Q: What does PBE+D3(BJ) give for Al2AsSb in P3m1?
A: The calculated bandgap energy is 0.5 eV.

Task: estimate the DFT-LDA result for Ti₃WSi₂Ge₂ in Pm, no. 6.
Answer: density of electronic states g(E) within roughly 0.2 eV on either side of the Fermi level 0.543 states/eV per atom

Q: What does MACE-MPA-0+D3(BJ) (machine-learned potential) give for Ba2SrTi3O9 in Amm2?
A: The heat of formation is -3.3 eV/atom.

Task: estimate the DFT (PBE) result for TiNbSr₂O₆ in P4/mmm, no. 123.
Answer: heat of formation -3.0 eV/atom

Q: What does DFT (PBEsol) give for SnPb₅S₄Se₂ in P1, no. 1 ((001) in-plane biaxial strain of -0.5%)?
A: The strain energy is 0.623 meV per atom and the mean in-plane normal stress in the tension-positive convention is -0.757 GPa.

Q: What does PBE+D3(BJ) give for GeSc₂Se₂Te₂ in R3̄m, no. 166?
A: The a is 3.784 Å, the c lattice constant is 46.10 Å, the theoretical density is 5.016 g cm⁻³, the average distance from each atom to its closest neighbor is 2.670 Å, the shortest Te nearest-neighbour distance is 2.793 Å and the maximum distance from Te to its first-shell neighbors is 2.793 Å.

Task: estimate the DFT (PBEsol) result for In4GaSb5 in Imm2 (+2.4% shear strain between [010] and [100]).
Answer: strain energy 0.829 meV per atom and shear component of the stress tensor 0.347 GPa

Task: estimate the DFT (PBEsol) result for MoHfCN in Pm, no. 6 ((001) in-plane biaxial strain of +0.5%).
Answer: a 5.287 Å, unit-cell parameter b 5.840 Å, c lattice constant 5.265 Å, theoretical density 10.63 g cm⁻³, average distance from each atom to its closest neighbor 2.084 Å and shortest Hf nearest-neighbour distance 2.093 Å